Rh2RuCuSc8 (I4/mmm) by r²SCAN → lowest Γ-point phonon frequency excluding acoustic modes (imaginary reported as negative) 69.02 cm-1
Mg4CdSe4Te (Imm2) by PBEsol → lowest Γ-point phonon frequency excluding acoustic modes (imaginary reported as negative) 34.00 cm-1